{"compound": "interstitial H near the interface of nitrided SiO2 on 4H-SiC(11-20)", "system": "6.8 Å into the 4H-SiC from interface 2, bonded to 1 C at charge +1, bonded to 4 Si at charge -1", "method": "HSE06 hybrid DFT", "remark": "one site in one model; this method missed its lab check", "isotropic H-1 hyperfine coupling of the atom with the most spin (charge state 0) [MHz]": 1062.7}